{"formula": "triclinic LuBiB15C11N15H26Te3", "sg": "P1, No. 1", "xc": "r2SCAN+rVV10", "energy above competing phases [meV/atom]": 20}
{"formula": "monoclinic SbS2", "sg": "C2/m, No. 12", "xc": "r2SCAN+rVV10", "remark": "without LO-TO splitting", "top optical phonon [cm-1]": 482}
{"formula": "tetragonal iron silicon sulfide (Fe2SiS4)", "sg": "P-42m, No. 111", "case": "(311) surface", "xc": "DFT (r2SCAN)", "remark": "may be polar", "surface energy [J/m2]": 0.64}
{"formula": "tetragonal Hf3GeO8", "sg": "I-42m, No. 121", "xc": "DFT (r2SCAN)", "static permittivity": 22.2}